DFT results

Calculations on dichromium pentafluoride (Cr2F5) (C2/c, No. 15) (no spin) with r²SCAN yield a theoretical energy band gap of 0.00 eV. With GGA-PBE, we obtain for ordered Sc0.5Ga0.5N (P3m1, No. 156) (+2% biaxial strain in the (11-20) plane, other dimensions held) a strain-induced change in total energy of 10.06 meV/atom and an average in-plane stress (tensile positive) of 6.063 GPa. With GGA-PBE, we obtain for PdNi5 (R32, No. 155) (spins ferromagnetic) a spin polarization near the Fermi level of -70.82 % and a maximum local spin moment of 0.700 μB. Calculations on Ti5Nb2N7 (C2/m, No. 12) (C2/m order with 33% unlike pairs) with MS2 (remark: doubtful: it includes the strain energy of another functional's geometry) yield a ΔE relative to the C2/m ordered structure (48% unlike pairs) of -1.097 meV/atom. Calculations on YGaAl2N4 (Pm, No. 6) with GGA-PBEsol yield a directional harmonic mean hole mass ⟨1/mh*⟩⁻¹ of 2.282 m0, a G_VRH of 64.03 GPa, an E_VRH of 169.9 GPa, a ν (Hill average) of 0.327 and a polycrystalline longitudinal elastic wave velocity vl of 7.435 km s⁻¹. Calculations on FeSi-type PtAl with r²SCAN yield a volume of 14.5 A^3/atom. Calculations on rhombohedral BiAlO3 (R3c, No. 161) (+2.4% uniaxial strain along [0001]) with PW91 yield a directional harmonic mean hole mass ⟨1/mh*⟩⁻¹ of 1.969 m0. Calculations on ordered MnSe0.5Te0.5 (P-4m2, No. 115) with GGA-PBE (remark: not the ground state) yield a lowest zone-center optical phonon frequency (negative if imaginary) of 65.24 cm-1. Calculations on ZrVP (Pnma) (-1% biaxial strain in the (100) plane) with r²SCAN yield a d_max from V to its first coordination shell of 2.597 angstrom and an out-of-plane strain normal to (100) of 0.750 %. With PBE+D3(BJ), we obtain for ZnSnO2 (P4mm, No. 99) an εs of 13.0. With MACE-MPA-0 (machine-learned potential), we obtain for Co2PtNiSi4 (Pm) a volume of 12.7 A^3/atom. With revPBE, we obtain for In6P4AsSb (Cm, No. 8) (remark: doubtful: it includes the strain energy of another functional's geometry) an E_form of -0.22 eV per atom.